Computed values

Within r²SCAN+rVV10, triclinic RbScTiO4 in P-1 is found to have a density of 4.03 g/cc, an energy relative to the most stable decomposition products of 20 meV atom⁻¹ and a cohesive energy of 6.32 eV/atom.

monoclinic Hg4B6O11 in C2 was studied in r²SCAN+rVV10, where its mean atomic volume equals 12.7 Å^3/atom.